DFT results

MACE-MPA-0 (machine-learned potential) run on Sc3Au2Al2Zn2 (Cm, #8) (remark: doubtful: the cell and its end members may not have kept one structure) finished: energy relative to the composition-weighted average of Sc3Au2Zn4 and Sc3Au2Al4 in their C2/m forms = -5.644 meV atom⁻¹
r2SCAN-L run on Sc3Au2Al3Zn (Cm) (remark: doubtful: it includes the strain energy of another functional's geometry) finished: energy relative to the composition-weighted average of Sc3Au2Zn4 and Sc3Au2Al4 in their C2/m forms = -0.527 meV atom⁻¹